First-principles data

ωB97M-V/SMD//B3LYP-D4 with no outer waters run on aqueous [Fe(C2H3O3)(H2O)4]²⁺, octahedral, sextet, ligand bound by 1 alcohol O and 1 carboxyl O, protonated at carboxyl O; ligand, in any protonation state: glycolate finished: highest occupied orbital eigenvalue εH = -10.732 eV, E(LUMO) (may correspond to a diffuse state) = -1.603 eV, continuum solvation free energy ΔG_solv = -903.2 kJ/mol, dipole moment about the center of mass = 12.04 D
ωB97M-V//ωB97X-D3(BJ) run on TaHF₃ + H⁺ + 2e⁻ channel in the electron ionization of gas-phase TaH₂F₃ (remark: not checked against measurements) finished: thermochemical threshold at 0 K = 16.23 eV
r²SCAN run on polar o-HfO₂ co-doped on the cation sublattice with Gd (6.25%) and Ta (6.25%), zero stress, single Hf₂₈Gd₂Ta₂O₆₄ SQS, homogeneous polarization switching via the tetragonal phase (remark: not checked against measurements) finished: energy barrier to polarisation reversal, ΔEb = 65.0 meV per formula unit, energy offset of the reversed-polarization state from the starting state, without dopant migration = -4.1 meV per formula unit, Ps = ΔP/2 along the c axis = 51.3 μC/cm2
binary-encounter-Bethe (BEB) theory on Hartree-Fock orbitals with an ωB97M-V threshold run on gaseous TiCp2, name: bis(cyclopentadienyl)titanium (remark: not checked against measurements; Hartree-Fock's electronic state may differ from DFT's) finished: total electron-impact ionization cross section at 8 eV = 1.24 Å², total electron-impact ionization cross section at 10 eV = 2.90 Å², total electron-impact ionization cross section at 12 eV = 4.88 Å², total electron-impact ionization cross section at 15 eV = 7.54 Å², total electron-impact ionization cross section at 20 eV = 12.8 Å², total electron-impact ionization cross section at 30 eV = 20.4 Å²
BEEF-vdW on rescaled rev-vdW-DF2 geometries run on substitutional Br at a lattice site 4.6 Å below the stepped Ir(211) surface (remark: the same calculation in rev-vdW-DF2 missed its lab check on pure metals) finished: substitution energy of Br for Ir (Br referenced to gas-phase HBr minus ½ H₂, Ir to solid Ir) = 4.97 eV
RPBE//rev-vdW-DF2 run on BH2Br adsorbed on Mo(110) (remark: the same calculation in rev-vdW-DF2 missed its lab check on binding energies; some starts fell apart, so it may be short-lived) finished: harmonic-oscillator adsorption free energy at 10 Pa, 200 °C = -0.88 eV, harmonic-oscillator adsorption free energy at 10 Pa, 300 °C = -0.62 eV, harmonic-oscillator adsorption free energy at 10 Pa, 400 °C = -0.36 eV
r2SCAN+rVV10 run on NbCl5 adsorbed on amorphous Al2O3 with 7.2 OH per nm², coverage 0.90 per nm², intact (remark: one small patch, and a learned potential made the glass; the surface is metastable, as it has a lower form) finished: Bader charge on the adsorbate (net, positive for electron loss) = -0.14 e, E_vac(after adsorption) − E_vac(before adsorption) = 0.82 eV
r2SCAN+rVV10 run on ZrO₂ in the tetragonal P42/nmc structure with Ga replacing 6.25% of the cations, charge-balanced by vacancies on 1.56% of the O sites, fully relaxed, single Zr₃₀Ga₂O₆₃ SQS finished: density = 6.044 g/cm³, effective phonon frequency of the polar modes = 225 cm^-1